Computed values

We ran transition-state theory on r2SCAN+rVV10 on the reaction Ru(dmbd)(CO)3 → Ru(dmbd)(CO)2* + CO (Ru(dmbd)(CO)3 = tricarbonyl(2,3-dimethylbutadiene)ruthenium) on methylated amorphous SiO2 (a model of SiOCH), with 2.8 Si-CH3 and 1.4 OH per nm² (1.45 nm² cell, gas at 10 Pa) (remark: this method missed its lab check on sticking probabilities; one patch of a glass that a learned potential made; the slab may have a lower form) and found that its log10(net TOF / s⁻¹) at 150 °C, without competing reactions is -13.4, its log10(net TOF / s⁻¹) at 250 °C, without competing reactions is -11.2, its log10(net TOF / s⁻¹) at 350 °C, without competing reactions is -9.6 and its log10(net TOF / s⁻¹) at 450 °C, without competing reactions is -8.5.